Computed values

crystal & space group & method & heat of formation [eV/atom] \\
\hline
SrCa2In4O9 & R32 & DFT-HSE06 & -2.09 \\